tetragonal V4Mn in I4/m | HISS | density of states within about 0.2 eV of the Fermi level 0.678 states/eV per atom
orthorhombic CoAlNO in Pmc21 | DFT (LDA) (remark: not the ground state) | density of states within about 0.2 eV of the Fermi level 0.880 states/eV per atom | spin polarisation near the Fermi level -84.36 % | largest spin moment on one atom 2.458 μB
tetragonal FePdTi2 in P4/mmm | rMS-RPBEl | density of states within about 0.2 eV of the Fermi level 0.883 states/eV per atom | mean Fermi velocity 3.986 10⁵ m/s | spin polarisation near the Fermi level 0.35 % | largest spin moment on one atom 1.470 μB
orthorhombic Mn3AlB4 in Pmmm | DFT (PBEsol) | density of states within about 0.2 eV of the Fermi level 0.441 states/eV per atom | spin polarisation near the Fermi level 17.65 % | largest spin moment on one atom 1.620 μB | magnetocrystalline anisotropy (positive for an easy axis) 0.018 meV/atom | magnetocrystalline anisotropy per volume (positive for an easy axis) 0.353 MJ/m³ | orbital moment of the most magnetic element -0.005 μB
monoclinic HfNbSnS6 in Cm | DFT (LDA) | density of states within about 0.2 eV of the Fermi level 0.287 states/eV per atom
monoclinic MnFe2PtPd2 in P2/m, on the lattice of MnFe2PtNi2 | DFT (PBEsol) | density of states within about 0.2 eV of the Fermi level 0.905 states/eV per atom | spin polarisation near the Fermi level 14.43 % | largest spin moment on one atom 2.681 μB
rhombohedral Rh3Ni2 in R-3m | DFT (PBEsol) | density of states within about 0.2 eV of the Fermi level 1.650 states/eV per atom | spin polarisation near the Fermi level -22.12 % | largest spin moment on one atom 0.505 μB
orthorhombic Y3SiN in Cmcm, -1% biaxial strain in the (001) plane | DFT (r2SCAN) | density of states within about 0.2 eV of the Fermi level 0.817 states/eV per atom | energy relative to the unstrained cell 2.328 meV/atom | mean in-plane stress, positive in tension -1.734 GPa
SrScIr2Ga2 in P-3m1 | hybrid DFT (HSE06) | density of states within about 0.2 eV of the Fermi level 0.247 states/eV per atom | shear modulus (Hill average) 46.16 GPa | Young's modulus (Hill average) 117.3 GPa | elastic constant C11 197.7 GPa | elastic constant C12 86.20 GPa | elastic constant C13 34.36 GPa
tetragonal La2Ni4CuSi3 in P-4m2, -1% biaxial strain in the (110) plane | DFT (r2SCAN) | density of states within about 0.2 eV of the Fermi level 0.633 states/eV per atom | energy relative to the unstrained cell 0.811 meV/atom | mean in-plane stress, positive in tension -1.021 GPa
tetragonal LaSb in P4/mmm | HSE12 (remark: doubtful) | density of states within about 0.2 eV of the Fermi level 0.195 states/eV per atom | mean Fermi velocity 7.519 10⁵ m/s
orthorhombic Ag2Al in Cmmm, +0.5% uniaxial strain along [010] | rMS-RPBEl | density of states within about 0.2 eV of the Fermi level 0.254 states/eV per atom